{"formula": "Ca3SnN", "sg": "Pm-3m", "xc": "r²SCAN+rVV10", "maximum local moment m_max [μB]": 0.20, "μ_0M_s [T]": 0.04, "absolute value of the spin polarization at E_F [%]": 34, "ferromagnetic stabilization energy relative to the lowest competing magnetic order [meV per magnetic atom]": 6.8}
{"formula": "hexagonal Tl3BO3", "sg": "P6_3/m, No. 176", "xc": "r2SCAN meta-GGA", "E_form [eV/atom]": -1.45}
{"formula": "TiMoH3", "sg": "P4/nmm", "case": "element: H", "xc": "a learned potential, harmonic, on a structure that the potential relaxed and DFT didn't", "lowest Γ-point optical phonon frequency from a machine-learned potential (negative if imaginary) [cm-1]": 126, "ML-potential frequency of the top Gamma-point phonon excluding the LO shift [cm-1]": 1370, "lowest phonon frequency at cell-doubling wavevectors from a machine-learning potential (negative if imaginary) [cm-1]": 49, "most negative phonon frequency (MLIP, 0 if no imaginary modes) [cm-1]": 0, "maximum phonon frequency (machine-learning potential) [cm-1]": 1425, "⟨ω_ph⟩ (ML potential) [cm-1]": 850}
{"formula": "orthorhombic SiPCl", "sg": "Pmn2_1, No. 31", "xc": "r²SCAN+D4", "atomic volume [A^3/atom]": 22.9}
{"formula": "trigonal MoBeSe2S", "sg": "P3m1, No. 156", "xc": "HSE06+D3", "atomic volume [A^3/atom]": 17.3}
{"formula": "monoclinic BeLiBr3", "sg": "C2/c, No. 15", "xc": "r²SCAN, of the electrons alone, at long wavelengths", "double refraction": 0.014, "refractive index": 1.818}
{"formula": "Cs8Ta7SbF48", "sg": "R3", "xc": "r2SCAN meta-GGA", "E_form [eV/atom]": -3.43}
{"formula": "orthorhombic Ga6Ba", "sg": "Cmmm, No. 65", "xc": "r2SCAN meta-GGA", "hyperbolic bandwidth [eV]": 0.00, "CIELAB chroma": 1, "lightness L*": 89, "red–green coordinate a*": 0.00, "CIE 1976 colour parameter b*": 1, "lowest plasma energy E_p over electric-field directions [eV]": 4.83}
{"formula": "Rb2SiTe3", "sg": "C2/m", "xc": "r²SCAN+rVV10", "E_form [eV/atom]": -0.79}
{"formula": "tetragonal Pt3Na4", "sg": "P4/mmm, No. 123", "xc": "DFT (PBEsol)", "calculated band gap [eV]": 0.00}
{"formula": "tetragonal AlRe2Si", "sg": "P4/mmm, No. 123", "xc": "r2SCAN meta-GGA", "E_form [eV/atom]": -0.13}
{"formula": "orthorhombic CdHgAsBr", "sg": "Pmma, No. 51", "xc": "r²SCAN+D4, averaged at 300 K", "mean hole effective mass m_h* [m_e]": 0.52}